Relaxed structures from a DFT study of these cases:
- tetrakis(dimethylamido)hafnium adsorbed on a full inhibitor layer of butylphosphonic acid (bound by BuPO3H2 → PC4H10O3* + H*; 2.8 per nm²) on wurtzite CoO(0001) with 5.7 bridging OH per nm² (a model of cobalt's native oxide)
- the reaction O-H* + Hf(NMe2)4 → O-Hf(NMe2)3* + HNMe2 (Hf(NMe2)4 = tetrakis(dimethylamido)hafnium) at a full inhibitor layer of butylphosphonic acid (bound by BuPO3H2 → PC4H10O3* + H*; 2.8 per nm²) on wurtzite CoO(0001) with 5.7 bridging OH per nm² (a model of cobalt's native oxide)
- the reaction [C4H9O3P]H* + Hf(NMe2)4 → [C4H9O3P]Hf(NMe2)3* + HNMe2 (Hf(NMe2)4 = tetrakis(dimethylamido)hafnium) at a full inhibitor layer of butylphosphonic acid (bound by BuPO3H2 → PC4H10O3* + H*; 2.8 per nm²) on wurtzite CoO(0001) with 5.7 bridging OH per nm² (a model of cobalt's native oxide)
- tetrakis(dimethylamido)hafnium adsorbed on a full inhibitor layer of butylphosphonic acid (bound by BuPO3H2 → PC4H10O3* + H*; 2.8 per nm²), less one molecule per cell, on wurtzite CoO(0001) with 5.7 bridging OH per nm² (a model of cobalt's native oxide)
- the reaction O-H* + Hf(NMe2)4 → O-Hf(NMe2)3* + HNMe2 (Hf(NMe2)4 = tetrakis(dimethylamido)hafnium) at a full inhibitor layer of butylphosphonic acid (bound by BuPO3H2 → PC4H10O3* + H*; 2.8 per nm²), less one molecule per cell, on wurtzite CoO(0001) with 5.7 bridging OH per nm² (a model of cobalt's native oxide)
- the reaction [C4H9O3P]* + Hf(NMe2)4 → NMe2* + [C4H9O3P]Hf(NMe2)3* (Hf(NMe2)4 = tetrakis(dimethylamido)hafnium) at a full inhibitor layer of butylphosphonic acid (bound by BuPO3H2 → PC4H10O3* + H*; 2.8 per nm²), less one molecule per cell, on wurtzite CoO(0001) with 5.7 bridging OH per nm² (a model of cobalt's native oxide)

They can include metastable forms and reference structures, such as a clean host or a free molecule. Learned potentials proposed many of the starting structures, and made any amorphous part.

A slab (C16Co48H60O68P4), relaxed in r2SCAN+rVV10 with the first 40 atoms held:
196
Lattice="12.7368 0 0 -6.3684 11.0304 0 0 0 30" pbc="T T F"
H 1.754 0.906 6
H 8.122 0.905 6.001
H 0.161 3.662 6
H 6.529 3.664 6.001
H -1.429 6.42 6.001
H 4.937 6.42 6
H -3.023 9.176 6.001
H 3.343 9.177 6.001
O 1.616 0.841 6.953
O 7.983 0.842 6.953
O 4.662 0.851 7.036
O 11.029 0.853 7.035
O 0.023 3.599 6.952
O 3.07 3.609 7.035
O 6.391 3.6 6.953
O 9.437 3.61 7.036
O -1.568 6.356 6.953
O 1.477 6.366 7.035
O 4.799 6.357 6.953
O 7.845 6.368 7.035
O -3.161 9.113 6.953
O -0.115 9.124 7.035
O 3.206 9.114 6.953
O 6.253 9.125 7.036
Co -0.131 1.685 7.573
Co 6.237 1.686 7.574
Co -1.722 4.443 7.574
Co 4.645 4.444 7.575
Co -3.314 7.199 7.574
Co 3.053 7.201 7.575
Co -4.906 9.958 7.574
Co 1.461 9.959 7.574
Co 3.227 1.888 7.74
Co 9.595 1.89 7.74
Co 1.635 4.645 7.739
Co 8.002 4.647 7.74
Co 0.044 7.403 7.741
Co 6.411 7.405 7.74
Co -1.549 10.16 7.74
Co 4.818 10.162 7.739
O 6.354 1.849 9.526
O -0.025 1.856 9.528
O -1.65 4.606 9.535
O -3.213 7.348 9.526
O 3.121 7.337 9.543
O -4.795 10.119 9.532
O 4.704 4.592 9.553
O 1.539 10.106 9.551
O 3.124 1.839 9.681
O 9.48 1.849 9.667
O 1.51 4.555 9.67
O 7.908 4.56 9.679
O -0.048 7.332 9.678
O 6.27 7.325 9.664
O -1.587 10.053 9.683
O 4.727 10.084 9.671
Co 4.763 0.912 10.177
Co 11.112 0.945 10.203
Co 6.278 3.666 10.246
Co 7.92 6.439 10.209
Co -3.236 9.166 10.218
Co 3.102 9.159 10.229
Co 6.36 9.184 10.24
Co 1.511 0.906 10.252
Co 7.9 0.899 10.268
Co -0.113 3.673 10.303
Co 3.117 3.699 10.324
Co 9.543 3.695 10.339
Co -1.65 6.412 10.289
Co 1.541 6.403 10.308
Co 4.671 6.407 10.279
Co 0.01 9.149 10.372
O 4.736 0.89 12.118
O 11.063 0.937 12.132
O 7.852 6.459 12.138
O 1.554 0.862 12.227
O 7.963 0.893 12.225
O -0.149 3.639 12.225
O 6.248 3.628 12.213
O -1.652 6.443 12.219
O 1.518 6.354 12.223
O 3.2 9.15 12.198
O -3.183 9.17 12.183
O 6.383 9.175 12.185
O 3.056 3.693 12.287
O 9.506 3.718 12.274
O 4.721 6.408 12.26
O 0.044 9.122 12.341
Co 4.776 10.125 12.725
Co -0.047 1.829 12.766
Co 3.152 1.822 12.77
Co 6.334 1.794 12.78
Co 7.834 4.615 12.84
Co -3.248 7.32 12.758
Co 3.088 7.295 12.809
Co -1.575 10.091 12.76
Co 4.674 4.572 12.875
Co 6.317 7.358 12.903
Co -4.773 10.062 12.854
Co 1.647 10.095 12.862
Co 9.559 1.868 12.979
Co -1.715 4.64 13.135
Co 1.439 4.557 13.094
Co -0.027 7.263 13.15
O -0.127 5.439 14.111
O 8.14 2.894 14.336
O 2.297 7.562 14.583
O 5.326 10.369 14.623
O 3.569 1.719 14.738
O 7.533 5.471 14.672
O 6.108 1.39 14.775
O -0.196 1.733 14.758
O -3.382 7.234 14.789
O 6.117 7.915 14.835
O -4.402 9.785 14.846
O -1.794 10.439 14.78
O 10.067 1.22 14.878
H 7.467 2.514 14.928
H 8.814 3.397 14.851
O 5.033 4.634 14.871
H 5.883 8.876 14.905
H -3.454 10.047 14.945
O 1.745 10.595 14.883
H 7.336 0.16 15.003
H 8.908 0.198 14.954
H 2.51 3.021 15.044
O 1.72 3.596 14.95
O 9.929 4.771 15.013
H 5.989 4.871 14.959
O -0.805 7.952 14.997
H -4.374 8.82 15.011
H 0.959 2.984 15.08
H -0.14 5.456 15.071
H -1.723 7.592 15.058
H -0.946 8.917 15.066
P 11.485 0.732 15.242
P 4.733 0.878 15.25
P 8.881 5.85 15.306
H 4.571 5.361 15.373
H 5.424 7.445 15.376
P 2.785 7.379 16.014
H 2.315 9.461 16.122
O 4.153 6.755 16.16
H 1.542 5.434 16.388
O 2.785 8.818 16.702
H 0.618 6.886 16.807
C 1.59 6.393 16.916
C 11.599 0.595 17.026
C 4.75 0.876 17.045
H 6.998 4.554 17.074
C 8.593 5.998 17.075
H -0.118 10.344 17.116
H 7.965 6.885 17.213
H -0.084 0.409 17.262
H -1.202 2.74 17.328
H 4.669 10.735 17.326
H 3.871 0.314 17.378
H 6.878 0.934 17.36
H 4.622 1.909 17.383
C 6.039 0.272 17.608
H 10.003 1.928 17.556
H 8.554 3.893 17.562
H -3.187 6.189 17.574
C 11.078 1.837 17.749
C 7.899 4.768 17.66
C 1.937 6.155 18.383
H 0.842 4.311 18.501
H 2.931 5.701 18.451
H 1.996 7.11 18.917
H -0.075 5.718 19.003
C 6.006 0.049 19.114
H 5.789 3.618 19.066
C 7.497 4.944 19.119
C 0.915 5.25 19.064
H 1.314 9.703 19.133
H 6.891 5.852 19.213
C 11.324 1.791 19.252
H -0.334 1.792 19.441
H -1.133 10.338 19.351
H 8.125 0.343 19.46
H 7.291 2.826 19.542
H 5.706 0.977 19.613
C 6.712 3.748 19.638
H -1.72 3.911 19.585
C 0.989 10.615 19.64
H 10.945 0.843 19.65
H 8.392 5.103 19.731
H 9.58 2.925 19.847
C 10.664 2.954 19.978
C 1.259 4.956 20.517
H 2.234 4.468 20.594
H 6.44 3.863 20.689
H 0.96 10.418 20.713
H 10.87 2.935 21.05
H 0.52 4.301 20.981
H 1.306 5.877 21.103

A slab (C24Co48H84HfN4O68P4), relaxed in r2SCAN+rVV10 with the first 40 atoms held:
233
Lattice="12.7368 0 0 -6.3684 11.0304 0 0 0 32.5" pbc="T T F"
H 1.754 0.906 6.001
H 8.122 0.905 6.001
H 0.161 3.662 6
H 6.529 3.664 6.001
H -1.429 6.42 6.001
H 4.937 6.42 6.001
H -3.023 9.176 6.001
H 3.343 9.177 6.001
O 1.616 0.841 6.953
O 7.983 0.842 6.953
O 4.662 0.851 7.036
O 11.029 0.853 7.035
O 0.023 3.599 6.952
O 3.07 3.609 7.035
O 6.391 3.6 6.953
O 9.437 3.61 7.036
O -1.568 6.356 6.953
O 1.477 6.366 7.036
O 4.799 6.357 6.953
O 7.845 6.368 7.035
O -3.161 9.113 6.953
O -0.115 9.124 7.035
O 3.206 9.114 6.953
O 6.253 9.125 7.036
Co -0.131 1.685 7.573
Co 6.237 1.686 7.574
Co -1.722 4.443 7.574
Co 4.645 4.444 7.574
Co -3.314 7.199 7.574
Co 3.053 7.201 7.574
Co -4.906 9.958 7.574
Co 1.461 9.959 7.574
Co 3.227 1.888 7.74
Co 9.595 1.89 7.74
Co 1.635 4.645 7.739
Co 8.002 4.647 7.74
Co 0.044 7.403 7.741
Co 6.411 7.405 7.739
Co -1.549 10.16 7.74
Co 4.818 10.162 7.739
O 0 1.848 9.531
O 6.341 1.844 9.516
O -1.606 4.62 9.526
O 4.705 4.591 9.546
O 3.119 7.322 9.535
O -3.207 7.383 9.54
O -4.794 10.126 9.549
O 1.526 10.075 9.541
O 3.134 1.841 9.68
O 9.482 1.848 9.662
O 1.537 4.556 9.675
O 7.908 4.587 9.678
O -0.049 7.318 9.676
O 6.267 7.346 9.664
O -1.639 10.04 9.693
O 4.711 10.089 9.672
Co 4.754 0.898 10.19
Co 7.888 0.877 10.199
Co 11.13 0.95 10.183
Co 6.277 3.663 10.214
Co 7.924 6.478 10.197
Co 3.097 9.136 10.221
Co 6.355 9.207 10.249
Co 1.536 0.91 10.294
Co -0.08 3.67 10.305
Co 3.133 3.688 10.348
Co 9.566 3.717 10.259
Co -1.658 6.423 10.304
Co 1.543 6.402 10.325
Co 4.672 6.405 10.267
Co -3.271 9.174 10.33
Co -0.027 9.141 10.35
O 4.779 0.885 12.122
O 11.068 0.974 12.121
O 7.856 6.506 12.136
O 7.97 0.825 12.151
O -0.082 3.618 12.228
O 6.313 3.619 12.175
O 9.555 3.736 12.203
O -1.678 6.411 12.233
O 1.53 6.374 12.237
O 4.737 6.399 12.236
O 3.181 9.088 12.183
O 6.336 9.222 12.195
O 1.626 0.91 12.267
O 3.117 3.686 12.308
O -0.023 9.101 12.312
O -3.291 9.193 12.333
Co 7.906 4.642 12.649
Co 6.395 1.785 12.745
Co 9.498 1.888 12.748
Co 4.716 10.155 12.691
Co -0.031 1.816 12.793
Co 1.599 10.015 12.789
Co -1.632 10.092 12.818
Co 3.242 1.823 12.877
Co 4.74 4.566 12.869
Co -3.251 7.318 12.864
Co 3.117 7.264 12.869
Co 6.298 7.39 12.85
Co -4.867 10.147 13.004
Co -1.626 4.599 13.124
Co 1.506 4.557 13.115
Co -0.056 7.252 13.122
O -0.044 5.432 14.102
O 7.798 4.89 14.606
O 4.663 10.559 14.622
O 6.445 1.448 14.707
O 9.147 2.122 14.747
O 2.558 7.211 14.729
O -0.181 1.575 14.766
O 3.9 1.759 14.777
O 5.181 4.613 14.822
O -3.28 6.849 14.798
O 6.372 7.672 14.83
O 2.03 10.393 14.78
O -1.461 10.473 14.768
H 2.983 10.687 14.827
H 8.195 2.241 14.922
O 1.793 3.465 14.913
H 6.166 4.678 14.896
O -5.572 10.269 14.902
H 7.83 0.136 14.984
H 9.594 2.987 15.002
O -0.796 7.921 14.976
H 6.625 8.597 15.05
H 1.072 2.815 15.078
H 2.628 2.982 15.086
O -2.512 4.462 15.077
H -0.076 5.433 15.063
H -1.677 7.496 15.097
H -0.959 8.888 15.063
P 5.087 0.901 15.236
P 12.308 0.135 15.25
P 9.061 5.446 15.294
H 4.828 5.345 15.4
H 5.639 7.371 15.44
H 2.539 9.277 16.133
P 3.09 7.206 16.151
O 4.487 6.654 16.326
H -4.281 10.139 16.546
O 3.077 8.699 16.71
H 1.824 5.303 16.8
C 12.041 0.133 17.014
C 5.234 0.884 17.023
H 2.213 1.475 17.031
H 6.716 4.618 16.966
C 8.623 5.606 17.035
H 0.091 10.134 17.006
H 7.378 0.598 17.105
H 9.991 0.834 17.064
H 11.186 2.115 17.073
H 8.169 6.602 17.106
H 0.965 6.823 17.068
C 1.932 6.32 17.195
H 5.398 10.139 17.286
H 4.32 0.428 17.417
H 5.268 1.92 17.374
H 8.032 3.555 17.437
C 6.472 0.098 17.47
H 0.249 0.358 17.511
C 10.967 1.118 17.474
H -2.004 8.764 17.483
O -4.052 9.97 17.466
C 7.631 4.569 17.562
H -3.192 5.607 17.626
H 1.041 2.629 17.703
C 1.997 2.107 17.895
H 2.773 2.893 17.936
H -1.571 7.117 18.008
C -1.847 8.123 18.348
H -3.807 7.74 18.566
H 6.456 8.264 18.573
C 2.353 6.304 18.666
H 3.217 5.644 18.787
H 5.205 4.197 18.866
C 10.895 1.183 18.994
C 7.271 4.818 19.022
H 2.688 7.303 18.967
H -1.028 8.512 18.954
H 1.17 9.023 18.993
H 2.295 10.364 18.965
C 0.21 10.968 18.98
N 1.955 1.331 19.112
H 8.886 1.995 19.124
H 10.161 3.213 19.116
H 7.035 5.881 19.144
N -3.071 8.108 19.164
H 0.894 4.856 19.29
H 10.634 0.194 19.386
H 6.727 0.917 19.442
H 11.893 1.402 19.385
H 6.295 2.919 19.403
H 5.049 8.986 19.356
C 1.34 10.032 19.379
Hf -4.126 10.32 19.407
H -0.743 10.6 19.376
C 9.895 2.218 19.485
C 6.083 3.987 19.483
H 0.367 6.52 19.45
C 6.049 8.563 19.545
C 1.228 5.855 19.589
H 8.14 4.617 19.658
H -2.612 6.195 19.983
H 0.69 2.706 20.116
H 5.895 7.65 20.143
C 1.667 2.206 20.228
N 6.923 9.5 20.218
H 2.418 3.008 20.321
C -2.919 7.199 20.305
H 4.361 1.46 20.412
H 5.82 4.194 20.522
H 1.444 9.967 20.465
H 9.856 2.263 20.575
H -3.863 7.128 20.844
H -2.157 7.594 20.976
C 1.64 5.856 21.054
N -2.914 10.716 21.067
H 1.655 1.654 21.17
H 2.496 5.199 21.221
C 4.323 0.818 21.294
H 1.928 6.861 21.375
H 5.382 10.413 21.35
H 5.354 0.51 21.534
C 6.359 9.923 21.483
H 0.829 5.515 21.701
H -5.716 10.631 21.987
H 3.973 1.428 22.143
H -3.666 9.074 22.155
H 6.204 9.07 22.161
C -2.95 9.891 22.258
H -1.967 9.452 22.5
H -3.252 10.481 23.14

A slab (C22Co48H77HfN3O68P4), relaxed in r2SCAN+rVV10 with the first 40 atoms held:
223
Lattice="12.7368 0 0 -6.3684 11.0304 0 0 0 32.5" pbc="T T F"
H 1.754 0.906 6.001
H 8.122 0.905 6.001
H 0.161 3.662 6
H 6.529 3.664 6.001
H -1.429 6.42 6.001
H 4.937 6.42 6.001
H -3.023 9.176 6.001
H 3.343 9.177 6.001
O 1.616 0.841 6.953
O 7.983 0.842 6.953
O 4.662 0.851 7.036
O 11.029 0.853 7.035
O 0.023 3.599 6.952
O 3.07 3.609 7.035
O 6.391 3.6 6.953
O 9.437 3.61 7.036
O -1.568 6.356 6.953
O 1.477 6.366 7.036
O 4.799 6.357 6.953
O 7.845 6.368 7.035
O -3.161 9.113 6.953
O -0.115 9.124 7.035
O 3.206 9.114 6.953
O 6.253 9.125 7.036
Co -0.131 1.685 7.573
Co 6.237 1.686 7.574
Co -1.722 4.443 7.574
Co 4.645 4.444 7.574
Co -3.314 7.199 7.574
Co 3.053 7.201 7.574
Co -4.906 9.958 7.574
Co 1.461 9.959 7.574
Co 3.227 1.888 7.74
Co 9.595 1.89 7.74
Co 1.635 4.645 7.739
Co 8.002 4.647 7.74
Co 0.044 7.403 7.741
Co 6.411 7.405 7.739
Co -1.549 10.16 7.74
Co 4.818 10.162 7.739
O -0.016 1.835 9.533
O 6.35 1.854 9.517
O -1.616 4.631 9.527
O 4.706 4.598 9.547
O 3.112 7.34 9.535
O -3.208 7.372 9.54
O -4.796 10.109 9.546
O 1.522 10.085 9.546
O 3.144 1.827 9.677
O 9.483 1.851 9.667
O 1.532 4.536 9.667
O 7.893 4.591 9.675
O -0.043 7.326 9.675
O 6.258 7.35 9.668
O -1.615 10.027 9.694
O 4.712 10.096 9.67
Co 4.772 0.888 10.18
Co 7.889 0.881 10.219
Co 11.117 0.943 10.213
Co 6.271 3.665 10.232
Co 7.917 6.478 10.197
Co 3.095 9.157 10.231
Co 1.534 0.9 10.264
Co -0.094 3.664 10.286
Co 3.137 3.68 10.329
Co 9.552 3.726 10.251
Co -1.646 6.434 10.318
Co 1.542 6.389 10.298
Co 4.659 6.412 10.265
Co -3.257 9.17 10.31
Co 6.344 9.212 10.261
Co -0.008 9.132 10.391
O 4.817 0.867 12.11
O 7.834 6.511 12.137
O 7.968 0.844 12.176
O 1.629 0.888 12.232
O 11.036 0.959 12.157
O -0.116 3.595 12.209
O 6.295 3.63 12.198
O 9.522 3.771 12.195
O 1.522 6.301 12.204
O 4.694 6.403 12.244
O -1.642 6.464 12.242
O 3.195 9.128 12.191
O 6.32 9.237 12.209
O 3.122 3.66 12.285
O -3.257 9.2 12.308
O 0.043 9.082 12.351
Co -0.031 1.788 12.745
Co 7.876 4.659 12.695
Co 3.253 1.789 12.817
Co 6.396 1.8 12.779
Co 9.487 1.929 12.755
Co -3.254 7.324 12.83
Co 3.057 7.276 12.795
Co 6.269 7.396 12.827
Co -1.581 10.068 12.803
Co 4.713 10.16 12.794
Co 4.718 4.571 12.883
Co 1.63 10.047 12.873
Co -4.841 10.125 12.971
Co 1.497 4.499 13.078
Co -1.639 4.642 13.076
Co 0.016 7.242 13.239
O -0.037 5.397 14.096
O 2.149 7.649 14.518
O -0.073 1.554 14.718
O 3.887 1.752 14.716
O 7.755 4.901 14.663
O -1.411 10.487 14.739
O 4.734 10.566 14.749
O 6.433 1.505 14.767
O 9.194 2.207 14.768
O -3.392 6.92 14.768
O 6.235 7.662 14.814
O 1.82 3.444 14.889
O 5.099 4.685 14.853
O -5.499 10.226 14.89
O 1.988 10.582 14.852
H 2.916 10.905 14.936
H 7.744 0.315 14.996
H 8.251 2.357 14.961
H 1.113 2.768 15.017
H 2.665 2.961 15.022
H 9.646 3.085 14.981
O -2.52 4.562 15.017
H 6.075 4.787 14.971
H -0.151 5.316 15.046
O -0.912 7.908 15.009
H 6.555 8.565 15.024
H -1.82 7.531 15.088
H -1.024 8.879 15.113
P 5.066 0.913 15.226
P 12.425 0.138 15.265
H 4.668 5.446 15.327
P 9.028 5.508 15.292
H 5.375 7.492 15.296
P 2.663 7.374 15.936
O 4.075 6.838 15.986
H 1.632 5.293 16.236
H 2.239 9.449 16.17
H -4.334 9.738 16.348
H 0.546 6.64 16.623
C 1.558 6.244 16.772
O 2.564 8.732 16.756
C 12.35 0.275 17.048
C 5.045 0.874 17.014
H -1.246 2.255 17.066
C 8.727 5.65 17.054
H 0.08 10.264 17.127
H 7 4.369 17.181
H 8.159 6.577 17.195
O -4.001 9.532 17.234
H 4.139 0.316 17.273
H 10.314 0.97 17.281
H 0.617 0.56 17.381
H 7.163 0.813 17.432
H 4.934 1.899 17.383
H 8.515 3.537 17.496
H -3.043 5.792 17.544
H 5.77 10.313 17.46
C 6.274 0.197 17.622
C 11.327 1.288 17.556
H 5.954 8.131 17.552
C 7.974 4.475 17.673
H -1.866 7.7 18.073
H 1.163 3.98 18.345
C 1.827 6.024 18.259
H 2.875 5.745 18.419
H -0.121 5.157 18.508
H 5.489 6.737 18.515
C 5.675 7.821 18.562
C 0.908 4.938 18.815
H 1.666 6.959 18.806
H 4.715 8.301 18.804
H 3.012 1.116 18.885
C 11.431 1.456 19.067
H -2.002 3.502 19.139
C -1.7 7.604 19.15
Hf -4.348 9.246 19.104
C -0.233 10.985 19.121
C 7.764 4.686 19.167
H 1.347 9.501 19.213
H -0.268 1.697 19.321
H 5.855 3.672 19.319
H 7.357 5.689 19.317
H -1.071 10.301 19.297
H 9.461 2.305 19.365
H -1.688 6.53 19.401
H -0.688 7.987 19.363
N 6.718 8.147 19.515
H 8.243 0.099 19.617
H 11.22 0.497 19.556
H 5.868 0.893 19.618
C 10.503 2.535 19.597
H 7.244 2.635 19.639
H 8.734 4.681 19.676
C 1.047 10.421 19.723
C 6.846 3.642 19.783
C 2.537 1.172 19.866
H 1.855 2.037 19.851
N -2.708 8.319 19.897
N -4.534 10.977 20.178
C 0.97 4.815 20.33
H 3.322 1.401 20.604
H 10.585 2.65 20.68
H 0.308 4.028 20.696
H 1.983 4.579 20.665
H 0.673 5.752 20.807
H 6.172 6.578 20.827
C 6.401 7.654 20.838
H 0.931 10.201 20.786
H 6.717 3.796 20.856
H 5.527 8.166 21.269
C -2.419 8.32 21.313
C 1.131 0.061 21.437
H 0.411 0.894 21.425
H 7.243 7.798 21.523
H -1.443 8.786 21.524
H -2.388 7.3 21.728
H -5.799 10.182 21.66
H -3.173 8.886 21.867
H 1.822 0.247 22.275

A slab (C16Co48H60O68P4), relaxed in r2SCAN+rVV10 with the first 40 atoms held:
196
Lattice="12.7368 0 0 -6.3684 11.0304 0 0 0 30" pbc="T T F"
H 1.754 0.906 6
H 8.122 0.905 6.001
H 0.161 3.662 6
H 6.529 3.664 6.001
H -1.429 6.42 6.001
H 4.937 6.42 6
H -3.023 9.176 6.001
H 3.343 9.177 6.001
O 1.616 0.841 6.953
O 7.983 0.842 6.953
O 4.662 0.851 7.036
O 11.029 0.853 7.035
O 0.023 3.599 6.952
O 3.07 3.609 7.035
O 6.391 3.6 6.953
O 9.437 3.61 7.036
O -1.568 6.356 6.953
O 1.477 6.366 7.035
O 4.799 6.357 6.953
O 7.845 6.368 7.035
O -3.161 9.113 6.953
O -0.115 9.124 7.035
O 3.206 9.114 6.953
O 6.253 9.125 7.036
Co -0.131 1.685 7.573
Co 6.237 1.686 7.574
Co -1.722 4.443 7.574
Co 4.645 4.444 7.575
Co -3.314 7.199 7.574
Co 3.053 7.201 7.575
Co -4.906 9.958 7.574
Co 1.461 9.959 7.574
Co 3.227 1.888 7.74
Co 9.595 1.89 7.74
Co 1.635 4.645 7.739
Co 8.002 4.647 7.74
Co 0.044 7.403 7.741
Co 6.411 7.405 7.74
Co -1.549 10.16 7.74
Co 4.818 10.162 7.739
O -0.029 1.852 9.525
O 6.355 1.865 9.527
O -1.646 4.588 9.534
O 4.727 4.582 9.55
O 3.12 7.349 9.539
O -3.208 7.356 9.528
O -4.797 10.101 9.535
O 1.541 10.13 9.549
O 3.125 1.831 9.676
O 9.481 1.838 9.675
O 1.516 4.578 9.672
O 7.925 4.566 9.685
O -0.04 7.314 9.675
O 6.281 7.321 9.671
O -1.624 10.07 9.679
O 4.715 10.082 9.665
Co 1.51 0.897 10.233
Co 4.771 0.926 10.197
Co 11.117 0.933 10.212
Co 7.935 6.442 10.222
Co 3.096 9.166 10.241
Co 6.344 9.192 10.233
Co 7.884 0.916 10.285
Co -0.095 3.671 10.296
Co 3.123 3.697 10.294
Co 6.3 3.669 10.269
Co 9.55 3.684 10.341
Co -1.653 6.4 10.271
Co 1.558 6.419 10.339
Co 4.663 6.403 10.252
Co -3.244 9.161 10.26
Co -0.009 9.157 10.3
O 4.796 0.941 12.128
O 11.072 0.902 12.141
O 1.561 0.846 12.199
O -0.082 3.612 12.216
O 3.082 3.682 12.247
O 6.333 3.664 12.245
O -1.653 6.384 12.196
O 4.683 6.391 12.23
O 7.882 6.481 12.16
O -0.023 9.117 12.25
O -3.196 9.152 12.235
O 3.155 9.168 12.204
O 6.325 9.197 12.184
O 7.917 0.954 12.264
O 9.52 3.681 12.296
O 1.586 6.407 12.262
Co 3.162 1.809 12.743
Co -0.036 1.799 12.767
Co 4.703 4.551 12.834
Co 7.921 4.641 12.816
Co -3.208 7.299 12.832
Co 6.265 7.368 12.765
Co -4.789 10.063 12.846
Co -1.608 10.126 12.773
Co 1.547 10.11 12.766
Co 4.731 10.109 12.816
Co 6.343 1.849 12.934
Co 9.549 1.856 12.909
Co 3.12 7.334 12.9
Co -1.615 4.593 13.133
Co 1.5 4.562 13.085
Co -0.066 7.291 13.06
O -0.011 5.505 14.055
O 3.375 1.511 14.694
O -0.347 1.736 14.729
O -1.444 10.539 14.7
O 9.872 1.304 14.801
O 4.729 4.351 14.834
O 7.9 5.09 14.753
O -3.192 7.02 14.806
O 6.474 7.232 14.757
O 2.891 7.756 14.828
O -5.01 9.752 14.839
O 1.769 10.127 14.78
O 5.123 10.396 14.754
O 5.879 1.859 14.889
O 1.662 3.497 14.886
H 6.99 6.373 14.852
H 2.325 9.317 14.906
H 2.414 2.867 14.989
H 0.859 2.951 15.035
O -2.37 4.614 15.043
H -0.131 5.476 15.008
O -0.672 8.008 14.955
H -4.912 8.806 15.048
H -0.785 8.981 15.039
H 6.757 9.928 14.969
H 2.305 10.909 15.028
H 5.302 3.611 15.122
H -1.581 7.639 15.074
P 11.274 0.818 15.245
P 4.687 0.924 15.241
P 9.248 5.59 15.349
H 5.689 7.118 15.364
H 4.744 5.106 15.476
H 1.767 5.393 16.104
P 3.226 7.233 16.227
H 7.213 1.606 16.276
H 8.714 1.664 16.302
O 4.552 6.534 16.333
H 0.978 6.833 16.737
C 1.879 6.215 16.82
H 2.483 0.145 16.908
O 7.963 1.416 16.863
C 4.53 0.821 17.024
C 11.321 0.823 17.035
H 10.911 2.952 17.064
C 8.953 5.796 17.113
H 2.539 9.096 17.133
H -2.719 9.887 17.072
H 7.386 4.326 17.163
H 8.333 6.696 17.202
O 3.297 8.501 17.204
H 12.121 0.148 17.354
H 10.381 0.38 17.38
H 5.492 0.503 17.439
H 4.336 1.834 17.397
C -2.963 10.894 17.427
H -0.186 2.531 17.502
C -1.231 2.223 17.627
H 2.546 3.652 17.646
H -2.828 6.024 17.598
H 8.901 3.735 17.777
C 8.25 4.612 17.772
H 3.952 4.675 17.899
C 2.066 5.658 18.238
C 2.965 4.426 18.301
H 1.08 5.394 18.632
H -5.212 10.029 18.798
H 2.461 6.436 18.901
C -3.212 10.859 18.93
H -3.949 8.822 19.022
C 11.119 2.271 19.1
H 10.056 2.018 19.186
H 6.231 3.399 19.201
H -1.853 4.423 19.167
C 7.777 4.914 19.188
H 7.094 5.771 19.16
H 2.843 0.823 19.266
C -4.266 9.828 19.308
H -2.273 10.641 19.452
H 11.666 1.493 19.646
C -1.351 3.63 19.728
H -0.282 3.855 19.731
C 3.105 3.894 19.72
H 3.762 3.023 19.763
C 7.079 3.714 19.815
H 8.628 5.218 19.808
H 7.757 2.861 19.886
H 2.136 3.6 20.131
H 3.527 4.655 20.382
H -4.462 9.824 20.382
H -1.705 3.676 20.759
H 6.705 3.939 20.816
